Calculated properties

r2SCAN+rVV10 on rescaled PBEsol geometries run on Cu (Fm-3m), atomic chlorine adsorbed on the (100) surface, unreconstructed vicinal (9 -1 1) surface, steps along [011], terrace width 11.4 Å, one Cl per 7.6 Å of step length, Cl at a step site, bound to 2 step-edge and 2 terrace Cu atoms (remark: not checked against measurements) finished: ΔE vs. lowest-energy terrace site = -0.04 eV
GGA-PBEsol run on Ru (P63/mmc), atomic nitrogen adsorbed on the (0001) surface, hcp-hollow adsorption of N at the close-packed B ledge (triangular riser), binding to 1 Ru at its foot and 2 in the terrace, line density 1/(8.1 Å), unreconstructed (01-19) vicinal face, terraces of mean width 10.5 Å bounded alternately by A and B ledges (remark: not checked against measurements) finished: ΔE vs. lowest-energy terrace site = 0.48 eV
r2SCAN+rVV10 on rescaled PBEsol geometries run on Pt (Fm-3m), atomic hydrogen adsorbed on the (111) surface, surface: vicinal (557) (no reconstruction), step: type A (close-packed, square microfacet), terrace width: 13.6 Å, coverage: 1 H per 8.3 Å of step, site: terrace-center hcp, coordination: 3 terrace Pt (remark: not checked against measurements; a single point with large forces left, so relaxing it would change the energy) finished: ΔE vs. lowest-energy terrace site = 0.12 eV
GGA-PBEsol run on Rh (Fm-3m), atomic oxygen adsorbed on the (111) surface, surface: vicinal (557) (no reconstruction), step: type A (close-packed, square microfacet), terrace width: 13.1 Å, coverage: 1 O per 8.0 Å of step, site: terrace-center hcp, coordination: 3 terrace Rh (remark: not checked against measurements) finished: ΔE vs. lowest-energy terrace site = 0.08 eV
GGA-PBEsol run on Ag (Fm-3m), adsorbed atomic Cl on the (111) surface, unreconstructed, with the B step (close-packed, with a triangular microfacet), on the vicinal (332) surface with terraces 13.2 Å wide, one Cl per 8.6 Å of step, with Cl at the step, in an fcc hollow, bonded to 2 Ag of the step's edge and 1 Ag of the terrace (remark: not checked against measurements) finished: ΔE vs. lowest-energy terrace site = -0.18 eV
GGA-PBEsol run on Mo (Im-3m), adsorbed atomic C on the (110) surface, unreconstructed, with the step along [1-11], on the vicinal (5 4 -1) surface with terraces 11.5 Å wide, one C per 8.1 Å of step, with C at the step, bonded to 2 Mo of the step's edge and 2 Mo of the terrace (remark: not checked against measurements) finished: ΔE vs. lowest-energy terrace site = 0.04 eV